| formula | system | functional | remark | ΔE of reaction with adsorbates at infinite separation [eV] |
|---|---|---|---|---|
| reaction iPr-amd* → CH3CH(CH3)NCCH3* + CH3CH(CH3)N* on Al/Cu-terminated θ-CuAl2(101) | iPr-amd: N,N'-diisopropylacetamidinate | r2SCAN+rVV10//rev-vdW-DF2 | not checked against measurements | -0.49 |